DFT results

SiH(CH$_{3}$)$_{3}$(ads) → Si(CH$_{3}$)$_{3}$(ads) + H(ads) on the W(110) surface
functional: RPBE//rev-vdW-DF2
remark: it probably has a faster way to split; no saddle was found on the path; a reactant or product has no intact minimum
highest energy on the proposed pathway, relative to the vapor-phase reactant: -0.08 eV

the reaction BHF2* → BF2* + H* on Ir(111)
functional: r2SCAN+rVV10//rev-vdW-DF2
remark: the same calculation in rev-vdW-DF2 missed its lab check; no saddle was found on the path; a reactant or product has no intact minimum
highest energy on the proposed pathway, relative to the vapor-phase reactant: -0.31 eV

the reaction Cu(hfac)2* → Cu(hfac)* + hfac* on Al-terminated θ-CuAl2(001) precovered with 0.5 hfac per nm², 1.83 nm² cell, hfac: hexafluoroacetylacetonate
functional: r2SCAN+rVV10//rev-vdW-DF2
remark: the same calculation in rev-vdW-DF2 missed its lab check on clean surfaces' barriers; the surface itself rearranges; no saddle was found on the path
highest energy on the proposed pathway, relative to the vapor-phase reactant: -6.36 eV
change in energy of the proposed path's highest point on going from the clean to the covered surface, both measured from the gas: -0.40 eV

the reaction Al(CH3)3* → Al(CH3)2* + CH3* on Co(0001)
functional: rev-vdW-DF2
remark: this method missed its lab check; it probably has a faster way to split; no saddle, as the path falls straight to the products; a reactant or product has no intact minimum
highest energy on the proposed pathway, relative to the vapor-phase reactant: -1.38 eV

reaction RhCp(CO)2* → Rh(CO)2* + (Cp)* on Rh(211)
functional: rev-vdW-DF2
remark: this method missed its lab check; it probably has a faster way to split; no saddle was found on the path
highest energy on the proposed pathway, relative to the vapor-phase reactant: -4.49 eV

Zn(C$_{2}$H$_{5}$)Cl(ads) → Zn(C$_{2}$H$_{5}$)(ads) + Cl(ads) on the Ru(0001) surface
functional: optB88-vdW//rev-vdW-DF2
remark: the same calculation in rev-vdW-DF2 missed its lab check; no saddle, as the path falls straight to the products; a reactant or product has no intact minimum
highest energy on the proposed pathway, relative to the vapor-phase reactant: -1.40 eV

the reaction ZnI2* → ZnI* + I* on Mo(110)
functional: RPBE//rev-vdW-DF2
remark: the barrier may be far too high, as the path may not begin at the reactant's lowest pose; the path may not begin at the reactant's pose; no saddle, as the path falls straight to the products
highest energy on the proposed pathway, relative to the vapor-phase reactant: -1.97 eV

the reaction SiBr3Cl* → SiBr2Cl* + Br* on Si/Ti-terminated C54-TiSi2(131) (axes a < b < c)
functional: RPBE//rev-vdW-DF2
remark: it probably has a faster way to split; no saddle, as the path falls straight to the products; a reactant or product has no intact minimum
highest energy on the proposed pathway, relative to the vapor-phase reactant: -0.06 eV

Si$_{2}$H$_{6}$_ad → 2 SiH$_{3}$_ad on Co/Si-terminated CoSi$_{2}$(110)
functional: r2SCAN+rVV10//rev-vdW-DF2
remark: the same calculation in rev-vdW-DF2 missed its lab check; it probably has a faster way to split; no saddle was found on the path; a reactant or product has no intact minimum
highest energy on the proposed pathway, relative to the vapor-phase reactant: -0.28 eV

reaction I2* → 2 I* on Ru/Si-terminated CsCl-type RuSi(110)
functional: RPBE//rev-vdW-DF2
remark: no saddle, as the path falls straight to the products; a reactant or product has no intact minimum
highest energy on the proposed pathway, relative to the vapor-phase reactant: -1.09 eV

reaction Ni(CO)4* → Ni(CO)3* + CO* on Al/Ni-terminated NiAl(110) precovered with 2.1 C2H5 per nm², surface cell area 0.94 nm²
functional: optB88-vdW//rev-vdW-DF2
remark: the same calculation in rev-vdW-DF2 missed its lab check on clean surfaces' barriers; no saddle was found on the path
highest energy on the proposed pathway, relative to the vapor-phase reactant: -1.46 eV

the reaction Al(CH3)2I* → Al(CH3)2* + I* on Al-terminated Al3Ti(110)
functional: rev-vdW-DF2
remark: this method missed its lab check; no saddle, as the path falls straight to the products; further bonds break past the saddle; the top lies below the separated reactants or products
highest energy on the proposed pathway, relative to the vapor-phase reactant: -1.36 eV

elementary step *HF → *F + *H on the N/Ti-terminated (100) surface of TiN
functional: RPBE//rev-vdW-DF2
remark: no saddle, as the path falls straight to the products; a reactant or product has no intact minimum
highest energy on the proposed pathway, relative to the vapor-phase reactant: -0.22 eV

breakdown of I2 already adsorbed on mixed aluminum/rhodium-terminated RhAl(110) into 2 adsorbed iodine atoms
functional: rev-vdW-DF2
remark: this method missed its lab check; no saddle, as the path falls straight to the products; a reactant or product has no intact minimum
highest energy on the proposed pathway, relative to the vapor-phase reactant: -3.07 eV